Computed values

Ti₂Rh₆B [No. 225], Nb_Ti, site fraction 1/8 by r²SCAN -> substitution energy 0.61 eV